First-principles data

With r2SCAN+U, we obtain for BaMgFeF7 [P21/c] a hull distance of 3 meV/atom and a crystal density of 4.46 g/cm3.
With r2SCAN meta-GGA, we obtain for CaRuB [P-6m2] a mean Bader atomic volume of calcium of 13.3 Å^3, a mean Bader atomic volume of ruthenium of 23.3 Å^3 and a mean Bader atomic volume of boron of 12.7 Å^3.